DFT results

Cs2CdPbBr6 (space group Fm-3m), +1% biaxial strain in the (001) plane / PET-OMat-S (machine-learned potential) / strain energy E<sub>s</sub>: 1.032 meV/atom / direction-averaged in-plane stress σ<sub>ip</sub> (positive for tension): 0.408 GPa
cubic Cu<sub>4</sub>Zn<sub>4</sub>AsP<sub>3</sub> (space group #215), -1.5% biaxial strain in the (001) plane / r²SCAN+rVV10 (remark: doubtful) / strain energy E<sub>s</sub>: 2.306 meV/atom
tetragonal Pb<sub>2</sub>SeTe (space group #99), -1% uniaxial strain along [001] / r2SCAN / strain energy E<sub>s</sub>: 0.786 meV/atom / uniaxial tensile stress (negative in compression): -0.757 GPa
Cu4TiS4 (space group I-42m), -1.5% biaxial strain in the (001) plane / LDA / strain energy E<sub>s</sub>: 3.066 meV/atom / direction-averaged in-plane stress σ<sub>ip</sub> (positive for tension): -2.019 GPa
monoclinic HfZrN<sub>2</sub> (space group #12), +3% uniaxial strain along [100], other dimensions held / PET-OMAD-S (machine-learned potential) / strain energy E<sub>s</sub>: 12.18 meV/atom / uniaxial tensile stress (negative in compression): 10.86 GPa
TaNbC2 (space group R-3m), +3% biaxial strain in the (0001) plane, other dimensions held / PET-MAD-S 1.6 (machine-learned potential) / strain energy E<sub>s</sub>: 31.61 meV/atom / direction-averaged in-plane stress σ<sub>ip</sub> (positive for tension): 15.34 GPa
rhombohedral Mg<sub>4</sub>Zn<sub>3</sub>O<sub>7</sub> (space group #166), +3% uniaxial strain along [1-100] / rigid-ion Morse (force field) / strain energy E<sub>s</sub>: 6.590 meV/atom / uniaxial tensile stress (negative in compression): 7.391 GPa
hexagonal copper(II) sulfide, +3.6% uniaxial strain along [0001] / MACE-MPA-0 (machine-learned potential) / strain energy E<sub>s</sub>: 9.836 meV/atom / uniaxial tensile stress (negative in compression): 4.856 GPa
trigonal W<sub>2</sub>MoS<sub>6</sub> (space group #156), -3% biaxial strain in the (0001) plane / GFN1-xTB (tight binding) (remark: doubtful: it relaxed to a cell whose proportions differ from the given one's by over 8%) / strain energy E<sub>s</sub>: 22.76 meV/atom / direction-averaged in-plane stress σ<sub>ip</sub> (positive for tension): -7.522 GPa
CdHg2Te3 (space group Imm2), +2.4% biaxial strain in the (001) plane, other dimensions held / PBEsol / strain energy E<sub>s</sub>: 9.968 meV/atom / direction-averaged in-plane stress σ<sub>ip</sub> (positive for tension): 1.897 GPa
cubic BST50 (space group #225), +3.38% shear strain between [001] and [110] / SevenNet-l3i5+D3(BJ) (machine-learned potential) / strain energy E<sub>s</sub>: 4.817 meV/atom / τ: 3.673 GPa
orthorhombic Ca<sub>3</sub>CdO<sub>4</sub> (space group #65), -1.5% uniaxial strain along [100] / PBEsol / strain energy E<sub>s</sub>: 1.774 meV/atom / uniaxial tensile stress (negative in compression): -2.664 GPa
monoclinic Mg<sub>3</sub>ZnO<sub>4</sub> (space group #12), -1.2% biaxial strain in the (001) plane / PBEsol / strain energy E<sub>s</sub>: 3.164 meV/atom / direction-averaged in-plane stress σ<sub>ip</sub> (positive for tension): -4.295 GPa
orthorhombic YSc<sub>5</sub>N<sub>6</sub> (space group #47), -0.8% biaxial strain in the (001) plane / PBEsol / strain energy E<sub>s</sub>: 2.337 meV/atom / direction-averaged in-plane stress σ<sub>ip</sub> (positive for tension): -3.792 GPa
zinc-blende cadmium oxide, +2% biaxial strain in the (110) plane, other dimensions held / PBE / strain energy E<sub>s</sub>: 7.852 meV/atom / direction-averaged in-plane stress σ<sub>ip</sub> (positive for tension): 3.696 GPa
B1 lanthanum arsenide, -1.5% biaxial strain in the (110) plane / PET-MAD-S 1.6 (machine-learned potential) / strain energy E<sub>s</sub>: 5.626 meV/atom / direction-averaged in-plane stress σ<sub>ip</sub> (positive for tension): -2.081 GPa
trigonal SiGe<sub>7</sub> (space group #156), -4.5% uniaxial strain along [0001], other dimensions held / GFN1-xTB (tight binding) / strain energy E<sub>s</sub>: 21.68 meV/atom / uniaxial tensile stress (negative in compression): -6.593 GPa
trigonal AuCu<sub>2</sub> (space group #164), -2% uniaxial strain along [0001] / EAM (force field) / strain energy E<sub>s</sub>: 3.716 meV/atom / uniaxial tensile stress (negative in compression): -4.516 GPa
hexagonal HfTaNi<sub>6</sub> (space group #187), -1% biaxial strain in the (11-20) plane / MACE-MPA-0 (machine-learned potential) / strain energy E<sub>s</sub>: 2.703 meV/atom / direction-averaged in-plane stress σ<sub>ip</sub> (positive for tension): -3.422 GPa
monoclinic CuMnO<sub>2</sub> (space group #12), +1.5% uniaxial strain along [010], other dimensions held / SevenNet-l3i5 (machine-learned potential) / strain energy E<sub>s</sub>: 1.665 meV/atom / uniaxial tensile stress (negative in compression): 2.905 GPa
cubic perovskite barium titanate, +1.2% shear strain between [001] and [110] / PBEsol / strain energy E<sub>s</sub>: 0.595 meV/atom / τ: 1.514 GPa
orthorhombic Na<sub>2</sub>Bi<sub>2</sub>S<sub>3</sub>Se (space group #44), +1.6% uniaxial strain along [001], other dimensions held / PBE / strain energy E<sub>s</sub>: 0.790 meV/atom / uniaxial tensile stress (negative in compression): 0.709 GPa
WMo (space group Cmme), -2% biaxial strain in the (010) plane / MACE-MPA-0 (machine-learned potential) / strain energy E<sub>s</sub>: 22.74 meV/atom / direction-averaged in-plane stress σ<sub>ip</sub> (positive for tension): -12.02 GPa
tetragonal Cu<sub>2</sub>InAlS<sub>4</sub> (space group #82), -2% biaxial strain in the (001) plane / PET-OMat-S (machine-learned potential) / strain energy E<sub>s</sub>: 4.100 meV/atom / direction-averaged in-plane stress σ<sub>ip</sub> (positive for tension): -1.633 GPa